Compound & Symmetry & Theory & DOS(E_F) [per eV per atom] \\
\hline
ZnHfRuO₆ & P-42₁m & r²SCAN & 0.177 \\
rhombohedral Sb & R-3m & r2SCAN+D4 & 0.069 \\
YRuVO₆ & P-1 & r²SCAN & 0.162 \\
La₂FeRhTe₆ & P-1 & r2SCAN+rVV10 & 0.228 \\
TbSn₃Bi₅ & P4/nmm & r2SCAN+rVV10 & 0.32 \\
Pd₈Si & Cmmm & r²SCAN & 0.878 \\
Li₂CoN & P-3m1 & r²SCAN & 0.014 \\
AlNb₃O₆ & R-3 & r²SCAN & 0.086 \\
MnOs & Pm-3m & r²SCAN & 0.43 \\